Calculated properties

According to r2SCAN+rVV10, amorphous Si0.79Al0.11Zn0.1O1.845 (remark: a learned potential made the glass) has a mass density of 2.483 g/cm³, a Young's modulus E of 65.8 GPa, a ⟨CN_cation⟩ of 4.00, an average bond length d_avg of 1.671 angstrom and an energy of formation from the elements of -2.87 eV per atom.
At the r2SCAN+rVV10 level, amorphous Si0.78B0.22OxNy (N/(N+O) = 0.43) (remark: a learned potential made the glass) shows a mass density of 2.555 g/cm³, a Young's modulus E of 134 GPa, a ⟨CN_cation⟩ of 3.77, an average bond length d_avg of 1.638 angstrom and an energy of formation from the elements of -1.98 eV per atom.
At the r2SCAN+D3 level, amorphous Ge26S49.6Sb5Se12.4Si7 (remark: a learned potential made the glass) shows a form. energy of -0.328 eV per atom.
At the a learned potential level, amorphous Si44Y33La16Sc7 oxide shows a mass density of 4.173 g/cm³, an atomic number density of 72.29 atoms/nm³ and a ⟨CN_cation⟩ of 5.552.
According to DFT-r2SCAN, amorphous B0.53Al0.31Si0.16OxNy (N/(N+O) = 0.16) (remark: a learned potential made the glass) has a dielectric constant κ (static) of 5.67.
According to DFT-HSE06, amorphous Al0.5Si0.5O1.75 (remark: a learned potential made the glass) has a computed band gap Eg including band-tail states of 5.66 eV.
At the r2SCAN+rVV10 level, amorphous Si0.71B0.29 (ρ = 2.301 g/cm³) (remark: a learned potential made the glass) shows a Young's modulus E of 132 GPa, an average bond length d_avg of 2.169 angstrom, an energy of formation from the elements of 0.315 eV per atom and a calculated pressure of -2.2 GPa.
According to DFT-r2SCAN, amorphous La0.83Al0.17O1.5 (remark: a learned potential made the glass) has a dielectric constant κ (static) of 23.6.